Simulation summary

With MACE-MPA-0 (machine-learned potential), we obtain for neutral antisite iron on the palladium sublattice (FePd) (site 1 of 4) in Fe1 Mg2 Pd9 [P4/mmm, No. 123] (48 atoms per supercell, pure elements as reference) a defect formation energy of -0.08 eV.

With HSE06 hybrid DFT, we obtain for the (110) surface of Mo5Pt4 [I4/mmm] (5.9 Å film) a density of states within about 0.2 eV of the Fermi level of 0.600 states/eV per atom.

With HSE06 hybrid DFT, we obtain for a neutral lanthanum-site vacancy (VLa) in La2 Ni2 Sn1 [P4/mbm, No. 127] (30 atoms per supercell, pure elements as reference) (remark: doubtful: it includes the strain energy of another functional's geometry) a defect formation energy of 3.70 eV.

Calculations on Mg1 Ni1 O3 [R-3, No. 148] with DFT (PBEsol) (remark: doubtful) yield a static permittivity of 13.1.

Calculations on a neutral Te-on-W antisite in W2TiMoTe8 [P1] (24-atom cell, from the pure elements) with r2SCAN+rVV10 yield a defect formation energy of 2.52 eV.

With DFT (PBEsol), we obtain for a neutral Rh vacancy in Rh2ZnIn5 [P42/m] (32-atom cell) a density of states within about 0.4 eV of the Fermi level of 0.314 states/eV per atom.

Calculations on the (110) surface of ZrTa2NbN4 [P4mm] (11.0 Å film) with HSE06 hybrid DFT (remark: doubtful) yield a density of states within about 0.2 eV of the Fermi level of 0.227 states/eV per atom.

Calculations on Ag substituting for Ti (site 1 of 8) in Ti2Ta [P21/m] (1 in 32) with HSE06 hybrid DFT yield a density of states within about 0.4 eV of the Fermi level of 0.825 states/eV per atom.

With r2SCAN+rVV10, we obtain for a (11-20) slab of Fe1 I1 O6 Sr1 [P312, No. 149] (film 10.4 angstroms in thickness) (remark: not the ground state; doubtful: it includes the strain energy of another functional's geometry) a surface energy of 1.07 J/m2.

With HSE06 hybrid DFT, we obtain for a phosphorus atom occupying an oxygen lattice site (PO) (site 1 of 14) in La2 O7 Si2 [P1, No. 1] (on 1 of 28 sublattice sites) a substitution energy of 6.62 eV.

Calculations on Sr2SbBr [I41/amd] with vdW-DF2 yield a hole mass (harmonic mean over directions) of 0.489 m_e, a shear modulus (Hill average) of 16.77 GPa, a Young's modulus (Hill average) of 42.04 GPa, an elastic constant C11 of 73.11 GPa, an elastic constant C12 of 13.41 GPa and an elastic constant C13 of 12.15 GPa.

Calculations on alpha-HoSF with DFT (PBEsol) yield a largest spin moment on one atom of 3.797 μB.

With DFT-LDA, we obtain for As2 Be1 Cs4 [R-3m, No. 166] a volume of 38.8 Å³/atom.

With r2SCAN+SOC, we obtain for a (110) slab of Ir1 Ti1 V2 [Ama2, No. 40] (film 3.9 angstroms in thickness) a density of states within about 0.2 eV of the Fermi level of 1.150 states/eV per atom.

Calculations on a chlorine atom occupying a sulfur lattice site (ClS) (site 2 of 3) in Al1 P1 S3 Se1 [P1, No. 1] (on 1 of 18 sublattice sites) with HSE06 hybrid DFT yield a calculated widest gap near the Fermi level of 1.448 eV, a calculated gap between filled and empty levels of 1.448 eV, a net spin moment of the cell of 1 μB and a largest spin moment on one atom of 0.256 μB.

Calculations on a zinc atom occupying an aluminum lattice site (ZnAl) (site 4 of 4) in Al2 As3 Ga1 [Pm, No. 6] (with 6.25% zinc) with r2SCAN meta-GGA yield a lattice constant a of 6.948 Å, a lattice constant b of 4.012 Å, a lattice constant c of 9.816 Å, a mean distance from the doped site to its 4 nearest neighbours of 2.447 Å and a change in volume per atom of -0.136 %.

Calculations on the (11-20) surface of Ti2V4W3 [P-3m1] (8.7 Å film) with r2SCAN+D3(BJ) yield a work function of 4.74 eV.

With r2SCAN meta-GGA, we obtain for a potassium atom occupying a barium lattice site (KBa) in Ag3 Au1 Ba2 Sn4 [C222, No. 21] (on 1 of 6 sublattice sites) a lattice constant a of 6.790 Å, a lattice constant b of 6.832 Å, a lattice constant c of 11.48 Å, a mean distance from the doped site to its 16 nearest neighbours of 3.710 Å and a change in volume per atom of -0.256 %.

With vdW-DF2, we obtain for a (010) slab of Hf1 Ir1 Nb2 O8 [Cmmm, No. 65] (film 10.2 angstroms in thickness) (remark: doubtful: the run may have ended in a false, metastable or unconverged electronic or spin state) a work function of 4.80 eV.

With HSE06 hybrid DFT, we obtain for Zn4S2SeTe [Pmm2] a calculated widest gap near the Fermi level of 1.974 eV and a calculated gap between filled and empty levels of 1.974 eV.

With DFT (PBEsol), we obtain for a (11-20) slab of Al1 Sr1 [R-3m, No. 166] (film 8.9 angstroms in thickness) a surface energy of 0.73 J/m2.

With TASK, we obtain for a (100) slab of H1 K1 Sn1 [Ama2, No. 40] (film 14.0 angstroms in thickness) an ionization energy of 2.56 eV.

With DFT (PBEsol), we obtain for Cd1 Hg4 Mg1 S6 [Cm, No. 8] a hole mass (harmonic mean over directions) of 0.161 m_e, a shear modulus (Hill average) of 16.15 GPa, a Young's modulus (Hill average) of 44.43 GPa, a highest zone-centre vibration of the computed cell of 333.9 cm⁻¹, an energy of mixing from CdHg2S3 and MgHg2S3 in the Cmc21 structure of 0.903 meV/atom and a Poisson's ratio (Hill average) of 0.376.

Calculations on a platinum atom occupying a copper lattice site (PtCu) in stannite Cu2HgGeS4 [I-42m, No. 121] (with 10% platinum) with HSE06 hybrid DFT yield a calculated widest gap near the Fermi level of 0.468 eV and a calculated gap between filled and empty levels of 0.000 eV. Experimentally, undoped Cu2HgGeS4 (high-temperature orthorhombic, Pmn21) has a band gap of 1.6 eV.